[rev-vdW-DF2] elementary step CH3CC* + * → CH3C* + C* on Ru(10-11) (remark: not checked against measurements): ΔE of reaction with adsorbates at infinite separation = -0.88 eV
[rev-vdW-DF2//r2SCAN+rVV10] a-SiO2 with an OH site density of 4.1 sites/nm², reaction [C2F3O2]* + MoO2Cl2 → Cl* + [C2F3O2]MoO2Cl at a full inhibitor layer of CF3COOH (bound by CF3COOH + OH* → C2O2F3* + H2O; 3.4 per nm²), less one molecule per cell,, 1.45 nm² cell (remark: not checked against measurements; one patch of a glass that a learned potential made; the slab has a lower form): final-state energy with products adsorbed, relative to reactants at infinite separation = 0.24 eV, energy of the separated products relative to the separated reactants = 0.44 eV
[rev-vdW-DF2] O-assisted acetylacetonate decomposition (acac* + O* → CH3C(O)CHC(CH2)O* + OH*) on Mo(111), acac: acetylacetonate (remark: not checked against measurements): ΔE of reaction with adsorbates at infinite separation = 0.25 eV
[HSE06-D3(BJ)//r2SCAN+rVV10] otherwise clean 2×1-reconstructed Si(001) under an in-plane strain of −1.5%, reaction Cl* + H* → HCl(g) (recombinative desorption) at the two atoms of one dimer (Si-Cl and Si-H), 2.29 nm² cell (remark: not checked against measurements): ΔE to the non-interacting products (reaction energy) = 2.82 eV
[RPBE//rev-vdW-DF2] reaction (Cp)* → cyclo[CCHCHCHCH]* + H* on Si-terminated CoSi2(111) precovered with 16.1 Si per nm², 1.12 nm² cell (remark: not checked against measurements): ΔE of reaction with adsorbates at infinite separation = 0.23 eV
[rev-vdW-DF2//r2SCAN+rVV10] a-HfO2 with an OH site density of 6.7 sites/nm², reaction Ru(tmm)(CO)3 → Ru(tmm)(CO)2* + CO (Ru(tmm)(CO)3 = tricarbonyl(trimethylenemethane)ruthenium), 1.19 nm² cell (remark: not checked against measurements; one patch of a glass that a learned potential made): final-state energy with products adsorbed, relative to reactants at infinite separation = 0.55 eV, energy of the separated products relative to the separated reactants = 0.84 eV, byproduct desorption energy, E_des = 0.29 eV
[RPBE//rev-vdW-DF2] H-transfer step from adsorbed CH3C to the Rh(211) surface, CH3C* → CH2C* + H* (remark: not checked against measurements): ΔE of reaction with adsorbates at infinite separation = 0.29 eV